{"compound": "ordered In0.5Al0.5N", "space_group": "Pna2_1", "method": "GGA-PBE", "E − E(Pmc21) [meV per atom]": -22.51}
{"compound": "Cd2SeTe", "space_group": "P-4m2", "method": "MACE-MPA-0+D3(BJ) (machine-learned potential)", "E − E(Pmc21) [meV per atom]": 8.27}